Computed values

Task: estimate the Meep, on r2SCAN with the gap of HSE06 result for Bi$_{2}$GeS$_{4}$ [R-3m].
Answer: wire-grid extinction ratio at 193 nm 10.7 dB and wire-grid transmittance at 193 nm 26 %

Task: estimate the Meep, on r2SCAN with the gap of HSE06 result for calcium orthostannate (Ca$_{2}$SnO$_{4}$) [Pbam].
Answer: wire-grid extinction ratio at 193 nm 7.4 dB and wire-grid transmittance at 193 nm 63 %

Q: What does Meep, on r2SCAN give for O$_{12}$SbSc$_{6}$ [R-3]?
A: The wire-grid extinction ratio at 193 nm is 30.5 dB and the wire-grid transmittance at 193 nm is 18 %.

Q: What does Meep, on r2SCAN give for Ba$_{2}$NbO$_{4}$ [I4/mmm]?
A: The wire-grid extinction ratio at 193 nm is 20.8 dB and the wire-grid transmittance at 193 nm is 36 %.

Task: estimate the Meep, on r2SCAN result for GaSc$_{7}$Y$_{8}$ [P-6m2] (gap: HSE06, wavelength: 193, period: 100, width: 30, height: 150).
Answer: wire-grid extinction ratio at 193 nm 9.7 dB and wire-grid transmittance at 193 nm 23 %

Q: What does Meep, on r2SCAN give for CaHgMg [Pnma]?
A: The wire-grid extinction ratio at 193 nm is 4.7 dB and the wire-grid transmittance at 193 nm is 20 %.

Task: estimate the Meep, on r2SCAN result for Al$_{8}$ErV$_{4}$ [I4/mmm].
Answer: wire-grid extinction ratio at 193 nm 19.5 dB and wire-grid transmittance at 193 nm 35 %

Task: estimate the Meep, on r2SCAN+rVV10 with the gap of G0W0 from r2SCAN result for Ga3AlP4 [P-43m] (gap: G0W0, wavelength: 193, period: 100, width: 30, height: 150).
Answer: wire-grid extinction ratio at 193 nm 24.7 dB and wire-grid transmittance at 193 nm 37 %

Q: What does Meep, on r2SCAN give for UIrSi [Pnma]?
A: The wire-grid extinction ratio at 193 nm is 23.1 dB and the wire-grid transmittance at 193 nm is 30 %.

Task: estimate the Meep, on r2SCAN result for Ba$_{2}$SiZn$_{3}$ [Cm].
Answer: wire-grid extinction ratio at 193 nm 6.1 dB and wire-grid transmittance at 193 nm 22 %

Task: estimate the Meep, on r2SCAN result for Ca$_{9}$In$_{3}$O$_{2}$ [P-3m1].
Answer: wire-grid extinction ratio at 193 nm 8.0 dB and wire-grid transmittance at 193 nm 22 %

Task: estimate the Meep, on r2SCAN result for Fe7Ni5 [Cmmm].
Answer: wire-grid extinction ratio at 193 nm 10.3 dB and wire-grid transmittance at 193 nm 24 %

Task: estimate the Meep, on r2SCAN+D4 result for Sb$_{4}$SeTe$_{2}$ [R-3m].
Answer: wire-grid extinction ratio at 193 nm 6.2 dB and wire-grid transmittance at 193 nm 20 %

Q: What does Meep, on r2SCAN+rVV10 give for Ba$_{2}$GaNi [Amm2]?
A: The wire-grid extinction ratio at 193 nm is 6.2 dB and the wire-grid transmittance at 193 nm is 19 %.

Q: What does Meep, on r2SCAN+rVV10 give for Ti2C [Fd-3m]?
A: The wire-grid extinction ratio at 193 nm is 22.4 dB and the wire-grid transmittance at 193 nm is 32 %.

Task: estimate the Meep, on r2SCAN with the gap of HSE06 result for AlCNSi [P3m1].
Answer: wire-grid extinction ratio at 193 nm 18.0 dB and wire-grid transmittance at 193 nm 4 %